tetragonal CaInZn3 (space group I4mm, No. 107) (-1% biaxial strain parallel to (100)) was studied in r2SCAN, where its strain normal to the (100) plane equals 1.161 %.

Within r²SCAN+D3(BJ), monoclinic ordered HfS0.5Te1.5 (space group C2/m, No. 12) (+2% biaxial strain parallel to (100)) is found to have a strain normal to the (100) plane of -1.242 %.

Within r2SCAN, orthorhombic Ag3La4Rh (space group Pmm2, No. 25) (-2.25% biaxial strain parallel to (100)) is found to have a strain normal to the (100) plane of 3.133 %.

triclinic C8H6N2O2Se4 (space group P-1, No. 2) (+1.6% biaxial strain parallel to (100)) was studied in r²SCAN+D3(BJ), where its strain normal to the (100) plane equals -1.719 %.

monoclinic Ag3P11 (space group Cm, No. 8) (-2% biaxial strain parallel to (100)) was studied in r2SCAN, where its strain normal to the (100) plane equals 1.100 %.

Ag2In2GaSn3 (space group C222) (+1% biaxial strain in the (100) plane) was studied in r2SCAN (remark: doubtful: the k-mesh, or the interpolation on it, may be too coarse), where its strain normal to the (100) plane equals -1.128 %.

Within r2SCAN, orthorhombic O8Ti3V (space group C222, No. 21) (-1.5% biaxial strain parallel to (100)) is found to have a strain normal to the (100) plane of 1.185 %.